Simulation summary

triclinic WTcTe4 [P1, triclinic] by r²SCAN+rVV10 → distance between the nearest tungsten and tellurium atoms 2.62 Å, distance between the nearest technetium and tellurium atoms 2.64 Å
hexagonal Zr2BrCl3 [P-6m2, hexagonal] by r²SCAN+rVV10 shifted to the HSE06 gap → α_direct at λ = 589 nm 19 per μm
tetragonal K4Cu3PdF12 [P4_2/mmc, tetragonal] by r²SCAN+U → 3p-projected electron count per K site in the occupied bands 6.0, centroid of the occupied K 3p PDOS (E_VBM = 0) -12.24 eV, 3d-projected electron count per Cu site in the occupied bands 9.1, centroid of the occupied Cu 3d PDOS (E_VBM = 0) -4.01 eV, 4d-projected electron count per Pd site in the occupied bands 8.3, centroid of the occupied Pd 4d PDOS (E_VBM = 0) -2.51 eV
monoclinic Cs2HgSnI4 [C2/m, monoclinic] by r²SCAN+rVV10 → EFG V_zz (Hg) 9.84 ×10²¹ V/m², η_Q(Hg) 0.89
Cu4SiP8 [I41/a], S on P's site, site 16f at 0.09 0.14 0.37 by DD-RSH-CAM → E(0/+) - E_VBM 1.27 eV, E_CBM - E(0/+) 0.51 eV, E(−/0) - E_VBM 1.31 eV, E_CBM - E(−/0) 0.47 eV
orthorhombic BaB2S3O13 [Pnma, orthorhombic], at 300 K by r2SCAN → b-axis κ_ph within one 100 nm crystallite 0.85 W/(m·K), κ_L along c in a single 100 nm grain 2.5 W/(m·K)
monoclinic Cs6Au2H3Cl [C2/m, monoclinic], Au-197 Moessbauer spectrometry by r²SCAN+rVV10 → Au quadrupole splitting 2.21 mm/s, EFG V_zz (Au) 20.3 ×10²¹ V/m², η_Q(Au) 0.41
Ti2AuB2 [Cmmm] by r2SCAN → EFG V_zz (Au) 13.2 ×10²¹ V/m², η_Q(Au) 0.55
monoclinic Rb6AuI2Br3 [C2/m, monoclinic], Au-197 Moessbauer spectrometry by r²SCAN+rVV10 → Au quadrupole splitting 0.19 mm/s, EFG V_zz (Au) 1.70 ×10²¹ V/m², η_Q(Au) 0.69
a-Fe83P12Co5 by r2SCAN (remark: a learned potential made the glass) → elastic modulus 120.431 GPa
CaAu2Al [Pnma] by r2SCAN → EFG V_zz (Au) -25.2 ×10²¹ V/m², η_Q(Au) 0.82
monoclinic AgMnO4 (silver(I) permanganate) [P2_1/c, monoclinic], chromium substituting for manganese, in equilibrium with the phases into which the crystal would decompose by r²SCAN with HSE06 band edges → charge-state 0 formation energy (E_F at the VB maximum) 0.88 eV, charge-state -1 formation energy (E_F at the VB maximum) 1.08 eV